First-principles data

| formula | symmetry | system | functional | remark | formation energy [eV] |
|---|---|---|---|---|---|
| MgMnAu14 | P4/mmm, no. 123 | neutral H interstitial, pure-element reservoirs, 32-atom supercell | r2SCAN meta-GGA | - | 1.10 |
| La2Ni | C2/m, no. 12 | neutral O interstitial, 30-atom supercell, La-rich conditions | r2SCAN meta-GGA | doubtful: it includes the strain energy of another functional's geometry | -3.83 |
| AcHgO6I | P312, no. 149 | neutral Ac self-interstitial, pure-element reservoirs, 27-atom supercell | mBEEF | doubtful: it includes the strain energy of another functional's geometry | -2.48 |
| Cd5ZnSe5Te | P3, no. 143 | neutral Cd monovacancy (site 1 of 3), pure-element reservoirs, 36-atom supercell | r2SCAN+rVV10 | - | 3.32 |